Compound  Symmetry  Case  Theory  Remark  Result
CaGe2K2S4  C2/m, no. 12  -  PBEsol  -  density 2.998 g/cm³; mean distance to the nearest neighbour 2.577 Å; lattice constant a 16.06 Å; lattice constant b 3.799 Å; lattice constant c 8.021 Å; β of the conventional cell 117.5 °
skutterudite iridium triantimonide  -  biaxial ε_∥ = -0.8%, (111) plane  SOGGA  -  energy relative to the unstrained cell 2.059 meV/atom; mean in-plane stress, positive in tension -1.675 GPa
Cu2CdGeTe2Se2  C2  -  PET-OMAD-S (machine-learned potential)  -  formation energy -0.21 eV/atom
B4Nb2Sc  Immm, no. 71  -  HSE06  -  lowest optical phonon at the zone centre (negative if imaginary) 191.9 cm⁻¹
GaAlPSb  Pmm2  -  r2SCAN  without LO-TO splitting  highest zone-center phonon 397 cm-1
Mg3BN3 (magnesium boron nitride)  P4/mmm, no. 123  external pressure of 12 GPa  HSE06  -  theoretical band gap 1.29 eV
Ge2PbSi5  Pmm2, no. 25  -  GFN1-xTB (tight binding)  without LO-TO splitting  highest zone-center phonon 425 cm-1
CaIn2P2  R-3m, no. 166  cell parameters taken from SrIn2P2  r²SCANh  -  theoretical band gap 1.01 eV